First-principles data

We ran r2SCAN+rVV10+SOC on the (110) Al2CuPtRu2 surface [P4/mmm, No. 123] (8.5 Å film) (remark: doubtful: it includes the strain energy of another functional's geometry) and found that its surface energy per unit area is 2.19 J m⁻². When the (100) GaIr2Ti surface [I4/mmm, No. 139] (8.1 Å film) is calculated with DFT (PBEsol), the surface energy per unit area is 2.68 J m⁻². We ran r2SCAN meta-GGA on the (010) surface of BaLaCuS3 [P21/m] (8.1 Å film) and found that its surface energy per unit area is 0.73 J m⁻². When the (001) MoSiTa surface [Pnma, No. 62] (8.0 Å film) is calculated with DFT (PBEsol), the surface energy per unit area is 2.64 J m⁻². We ran DFT-LDA on the (100) surface of LaCuGa3 [I4mm] (4.2 Å film) and found that its surface energy per unit area is 1.30 J m⁻². We ran SevenNet-l3i5 (machine-learned potential) on the (110) O6Ti2U surface [C2/m, No. 12] (6.8 Å film) and found that its surface energy per unit area is 0.64 J m⁻². When the (11-20) BaIr surface [P6_3/mmc, No. 194] (10.9 Å film) is calculated with HSE06 hybrid DFT (remark: doubtful: it includes the strain energy of another functional's geometry), the surface energy per unit area is 0.62 J m⁻². We ran DFT-LDA on the (101) delta′-dititanium nitride surface (11.2 Å film) (remark: doubtful: it includes the strain energy of another functional's geometry) and found that its surface energy per unit area is 2.82 J m⁻². We ran DFT (PBEsol) on the (100) SeSr3Te2 surface [Immm, No. 71] (9.1 Å film) and found that its surface energy per unit area is 0.66 J m⁻². We ran HSEsol on the (110) Cu4Y3Zn2 surface [C2/m, No. 12] (11.6 Å film) (remark: doubtful: it includes the strain energy of another functional's geometry) and found that its surface energy per unit area is 1.36 J m⁻². When the (110) AlAsGaN surface [P222_1, No. 17] (3.6 Å film) is calculated with TM (remark: doubtful: it includes the strain energy of another functional's geometry), the surface energy per unit area is 0.34 J m⁻². When the (110) surface of In2SeS [Pmn21] (7.6 Å film) is calculated with DFT (PBEsol) (remark: doubtful: a label or description may not fit the structure that was computed), the surface energy per unit area is 0.25 J m⁻². When the (100) Al2Ni surface [Immm, No. 71] (4.7 Å film) is calculated with MEAM (force field), the surface energy per unit area is 1.55 J m⁻². We ran optB86b-vdW on the (100) GeLi2PbSe4 surface [I-42m, No. 121] (3.4 Å film) (remark: doubtful: it includes the strain energy of another functional's geometry) and found that its surface energy per unit area is 0.47 J m⁻². When the (001) surface of Ir2Rh [I41/amd] (17.2 Å film) is calculated with PET-MAD-S 1.6 (machine-learned potential), the surface energy per unit area is 2.78 J m⁻². When the (100) surface of V4Fe4Ir5 [I4/m] (14.1 Å film) is calculated with DFT (PBEsol) (remark: doubtful), the surface energy per unit area is 3.50 J m⁻².